crystal; space group; method; largest thickness-shear coupling k² [%]; largest effective e31 of a substrate-clamped film [C/m2]; highest piezoelectric harvester figure of merit [GPa]
ordered Ga0.5Al0.5Sb; I-42d; r2SCAN+rVV10 and r2SCAN; 0.4; 0.15; 0.2
GaSeS; P1; r2SCAN+rVV10 and r2SCAN; 8.2; 0.51; 3.1
Ag2BeGeO4; I-4; r2SCAN; 3.5; 0.50; 2.7
Au2In2Se3S; C2; r2SCAN+rVV10 and r2SCAN; 2.8; 0.28; 0.7
CoAl3O6; R3; r2SCAN+U; 0.5; 0.28; 0.85
ordered Cd0.25Zn0.75Se; Amm2; r2SCAN+rVV10 and r2SCAN; 0.4; 0.11; 0.1
ordered WSe0.5S1.5; Pm; r2SCAN+rVV10 and r2SCAN; 1.0; 0.43; 1.6
Fe3B7O14; Cc; r2SCAN+U and HSE06; 0.3; 0.23; 0.85
ordered RuSe0.5S1.5; P21; r2SCAN; 0.0; 0.09; 0.05
AgZnInSe3 (silver zinc indium selenide); Cm; r2SCAN+rVV10 and r2SCAN; 1.9; 0.23; 0.6
TiVO4 (titanium vanadium oxide); Pmn21; r2SCAN+U and HSE06; 4.9; 0.88; 3.3
LiNbO2 (lithium niobium oxide); R3m; r2SCAN; 15.7; 1.51; 14.2
wurtsalt ZnZrN2; -; r2SCAN; 8.4; 2.71; 17.6
Nb2Ru3Si2 (niobium ruthenium silicide); R3m; r2SCAN; 0.5; 0.77; 1.2
Ba5HfN4F2; Amm2; r2SCAN; 13.9; 0.80; 4.2
defect chalcopyrite ZnGa2S4; -; r2SCAN; 0.5; 0.15; 0.3